DFT results

PBEsol gives SrVBi₂ (#139) an average volume per atom of 29.0 Å³/atom.